Calculated properties

Q: What does ωB97M-V//ωB97X-D3(BJ) give for the gas-phase ion-pair formation e⁻ + AlCl2(OPh) → AlCl(OPh)⁺ + Cl⁻ + e⁻ (remark: not checked against measurements)?
A: The reaction threshold energy from thermochemistry at 0 K is 8.83 eV.

Q: What does r2SCAN on HSE06 geometries give for substitutional carbon on the oxygen site in baddeleyite-type HfO2 (charge +1, spin 1/2, on the O site with 3 Hf at a mean 2.08 Å, about C1 symmetry, nucleus: O with 3 Hf at 2.04 to 2.10 Å, 2.76 Å from the atom with the most spin) (remark: in a test radical the isotropic part was over 25% off the all-electron value)?
A: The isotropic hyperfine parameter a for ¹⁷O is -12.6 MHz and the ¹⁷O axial hyperfine parameter b with A∥ = a + 2b is -4.68 MHz.

Task: estimate the r2SCAN+rVV10//rev-vdW-DF2 result for the dissociation of adsorbed Mo(NH3)F5 into adsorbed Mo(NH3)F4 and F on Mo/N-terminated β-Mo2N(001) (remark: this method puts whole depositions too far uphill; may include the slab's own magnetism).
Answer: reaction energy E_rxn, non-interacting separate adsorbates -2.13 eV

Q: What does HSE06-D3(BJ)//r2SCAN+rVV10 give for the etch step PF3(g) → F (on 1 Ga) + PF2 (on 1 Ga and 1 N) (PF3 breaking its P-F bond) on clean (10-10) facet of GaN (supercell cross-section 0.99 nm²) (remark: not checked against measurements; the path starts from an adduct)?
A: The E_ads = E(surface + reactant) − E(surface) − E(reactant) is -0.74 eV.

Task: estimate the RPBE//rev-vdW-DF2 result for CH3C(C)C on the (10-15) surface of ruthenium (remark: the same calculation in rev-vdW-DF2 missed its lab check).
Answer: E_f (vs. CH4(g), H2(g)) 4.79 eV

Q: What does PBE0-D3(BJ) give for the gas-phase reaction GeMe(OH)3 → GeMe(OH)2 + OH (remark: not checked against measurements)?
A: The bond dissociation energy at 298 K (as an enthalpy) is 430.3 kJ/mol and the ΔS(298 K, 1 bar) for the reaction is 166 J/(mol K).

Q: What does binary-encounter-Bethe (BEB) theory on Hartree-Fock orbitals with an ωB97M-V threshold give for gaseous AlMe2(nPr) (name: dimethyl(propyl)aluminium) (remark: not checked against measurements)?
A: The total ionization cross section at an incident electron energy of 10 eV is 0.140 Å², the total ionization cross section at an incident electron energy of 12 eV is 0.666 Å², the total ionization cross section at an incident electron energy of 15 eV is 2.22 Å², the total ionization cross section at an incident electron energy of 20 eV is 6.39 Å², the total ionization cross section at an incident electron energy of 30 eV is 12.1 Å² and the total ionization cross section at an incident electron energy of 50 eV is 16.7 Å².

Task: estimate the rev-vdW-DF2 result for bond scission in CH2NH* yielding CHNH* + H* on hexagonal MoSi2(10-11) terminated by Si atoms (remark: this method missed its lab check).
Answer: activation barrier relative to the adsorbed reactant 0.99 eV and apparent activation energy relative to the gas-phase reactant -1.14 eV

Task: estimate the PBEsol ΔSCF on r2SCAN+rVV10 geometries result for a C atom (in C3H6O2; bonded to 3 H and C) of reacted EtCOOH (turned into C4H9O2 (with CH3 from the slab, on Si)) on α-cristobalite SiO2(101) surface with 2.4 OSi(CH3)3 and 2.4 OH groups per nm² (surface coverage 0.61 nm⁻²) (remark: not checked against measurements; one of several forms of this termination; other products may be lower).
Answer: core-level C 1s binding-energy shift (relative to C bonded to 3 H and C in gaseous EtCOOH) -1.83 eV

Task: estimate the r2SCAN with semicore states result for an O atom (bonded to 2 In and 2 Zn at 1.86 to 2.28 Å) in amorphous oxide with a metal composition of In:Ga:Zn = 5:1:3 (quenched structure 1, no defects) (remark: such values missed their lab check; a learned potential made the glass).
Answer: C_Q (e²qQ/h) of ¹⁷O 3.42 MHz

Task: estimate the r2SCAN-D4//ωB97X-D3(BJ) result for the oxidative addition Ru(CO)3(g) + H2O(g) → RuH(OH)(CO)3(g) (remark: the same calculation in ωB97M-V missed its lab check on activation energies).
Answer: 298 K activation enthalpy for the singlet channel measured from the separated-reactant asymptote -27.0 kJ/mol

Task: estimate the r2SCAN ΔSCF on r2SCAN+rVV10 geometries result for a Zr atom (bonded to 3 N and C, and to 3 O of the surface) of intact adsorbed ZrCp(NMe2)3 on clean (0001) face of Al2O3 in the alpha phase (surface coverage 0.73 nm⁻²) (remark: not checked against measurements; partly dissociated, with a bond stretched by over 18%; at best metastable, as a reacted form is lower; less sure for a transition metal in a compound).
Answer: core-level Zr 3d5/2 binding-energy shift (relative to Zr bonded to 3 N and 5 C in gaseous ZrCp(NMe2)3) 1.32 eV, initial-state part of the Zr 3d5/2 shift (relative to Zr bonded to 3 N and 5 C in gaseous ZrCp(NMe2)3) 2.24 eV and final-state (screening) part of the Zr 3d5/2 shift (relative to Zr bonded to 3 N and 5 C in gaseous ZrCp(NMe2)3) -0.92 eV

Q: What does r2SCAN-D4//ωB97X-D3(BJ) give for the gas-phase dissociation RuCp(SiH3)(CO) → RuCp(SiH3) + CO (remark: not checked against measurements)?
A: The bond strength (BDE, 0 K) is 3.19 eV.

Q: What does PBEsol on HSE06 geometries give for interstitial H in monoclinic ZrO2 in P21/c (charge 0, spin 1/2, about C1 symmetry, nucleus: Zr with 7 O at 2.13 to 2.26 Å and 1 H at 2.36 Å, with the most spin) (remark: hardly checked against measurements for such a metal; this charge is never the stable one; the orbital term is left out, and may be large; the isotropic part lacks core polarization)?
A: The ⁹¹Zr anisotropic hyperfine coupling constant b (A∥ = a + 2b) is -8.81 MHz.

Task: estimate the ωB97M-V//ωB97X-D3(BJ) result for gaseous GeMe2I (name: iododimethylgermanium) (remark: not checked against measurements; probably a little low, as the bonds to iodine come out too short).
Answer: electron affinity (vertical) 1.37 eV and first VDE of the corresponding monoanion 2.78 eV

Q: What does PBEsol on r2SCAN geometries give for vacancy-mediated rhodium diffusion in NiAl in No. 221 (occupying the Ni lattice site, associated with a missing Ni atom) (remark: not checked against measurements; activation energies built on it missed their lab check)?
A: The migration energy for three-dimensional diffusion is 3.08 eV and the energy of the highest solute–vacancy exchange transition state above the lowest-energy solute–vacancy pair is 3.08 eV.

Q: What does r2SCAN give for an In atom (bonded to 5 O; 3.92 Å from the defect) at interstitial H (charge -1; as H on metal; nearest metals Ga at 1.7 Å, In at 1.9 Å, In at 3.0 Å, Ga at 3.0 Å and In at 3.2 Å) in amorphous In-Ga-Zn oxide (In:Ga:Zn = 2:1:2) (remark: not checked against measurements; a learned potential made the glass; usually not the lowest form at this charge; without the cell's charged background, about 0.2 eV higher per unit of positive charge; with the core hole its sign may differ)?
A: The In 1s binding energy shift in the initial-state approximation, relative to the In mean in the pristine film is 0.02 eV and the initial-state In 1s core-level shift (CLS) from the same atom's binding energy in the pristine structure is -0.04 eV.

Q: What does LAK on r2SCAN geometries give for a Ga atom (bonded to 4 O; 3.57 Å from the defect) at interstitial H (charge -1; as H on metal; nearest metals Zn at 1.7 Å, Zn at 1.7 Å, Ga at 2.8 Å, Ga at 3.0 Å and Ga at 3.4 Å) in amorphous oxide with a metal composition of In:Ga:Zn = 1:3:2 (remark: such values missed their lab check; a learned potential made the glass; usually not the lowest form at this charge; the sign means little, as η is near 1)?
A: The ⁷¹Ga C_Q is 12.6 MHz.

Task: estimate the rev-vdW-DF2//r2SCAN+rVV10 result for pentakis(dimethylamido)tantalum adsorbed on a full inhibitor layer of acetylacetone (enol) (bound by Hacac → C5H7O2* + ½ H2; 2.7 per nm²) on bare Cu(111) (1.48 nm² cell) (remark: not checked against measurements).
Answer: molecular adsorption energy (negative if bound) -0.57 eV

Task: estimate the a collision-limit estimate on PBE0-D3(BJ) result for the gas-phase reaction Mo(vtms)(CO)5 → Mo(CO)5 + SiMe3(vinyl) (vtms: vinyltrimethylsilane) (remark: not checked against measurements).
Answer: log10 of an upper bound on the high-pressure rate constant in s⁻¹ at 200 °C 6.2, log10 of an upper bound on the high-pressure rate constant in s⁻¹ at 300 °C 8.5 and log10 of an upper bound on the high-pressure rate constant in s⁻¹ at 400 °C 10.2

Task: estimate the r2SCAN+rVV10 result for one Xe atom in OSG network (SiCOH) of composition Si30C10O55H30 with a third as many CH3 groups as silicon atoms (transition state with closest guest–host pair Xe···H at 2.81 Å, in one cell's bottleneck centred 1.5 Å from the nearest atom of the glass without the guest) (remark: the glass is a bond-switching model).
Answer: QTAIM charge of Xe 0.05 e, maximum displacement d_max of any glass atom 2.55 angstrom and energy cost of deforming the glass 0.93 eV

Q: What does BEEF-vdW on rescaled rev-vdW-DF2 geometries give for Sb in place of one Co atom 3.0 Å below the Co/Si-terminated CoSi(100) surface (remark: the same calculation in rev-vdW-DF2 missed its lab check on pure metals; the clean slab may be magnetic; run without spin, though it may be magnetic; metastable, as a structure with a displaced host atom lies over 1 eV lower)?
A: The energy to replace one cobalt atom with antimony, referred to gaseous SbH3 less 3/2 H2 and to ferromagnetic solid cobalt is 3.34 eV.

Q: What does ωB97X-D3(BJ) give for gaseous SiH(NMe2)3⁺ (doublet, cation of: tris(dimethylamino)silane (3DMAS))?
A: The distance from central Si to ligand H is 1.475 angstrom, the center-to-ligand d_min(Si–N) is 1.676 angstrom, the maximum Si–N distance (central atom to ligand) is 1.756 angstrom, the smallest angle between Si–H and Si–N bonds at the same Si atom is 106 degrees, the max. bond angle H-Si-N is 122 degrees and the smallest N–Si–N bond angle is 97 degrees.

Q: What does ωB97M-V/SMD//B3LYP-D4 with no outer waters give for the aqueous half-reaction [VOCl(OH)(H2O)2] + H2O + H⁺ + e⁻ ⇌ [VCl(OH)2(H2O)3] (remark: this method missed its lab check; the method's mean absolute error on like measurements is 0.49 V)?
A: The standard electrode potential relative to the standard hydrogen electrode (SHE) is 0.50 V.